[SG4] CrB-type GeY: electronic DOS in a window of about ±0.4 eV centered on the Fermi energy = 0.509 states/eV per atom
[r2SCAN+D4] Au3InSb2 in I4/mmm, no. 139: electronic DOS in a window of about ±0.2 eV centered on the Fermi energy = 0.389 states/eV per atom
[PET-OMat-S (machine-learned potential)] Ga4Pb in I4/m: softest optical mode frequency at q = 0 (negative if unstable) = 21.40 1/cm
[r²SCAN] LuCu4Au in F-43m: softest optical mode frequency at q = 0 (negative if unstable) = 92.69 1/cm